Computed values

* Pt5Au(101) surface (space group P4/mmm): PET-MAD (on structures that it relaxed, not DFT) activation energy for dissociative chemisorption of H2O(g) (ML potential energies and geometries) 0.20 eV, dissociation barrier of adsorbed H2O (MLIP, on MLIP-relaxed structures) 0.81 eV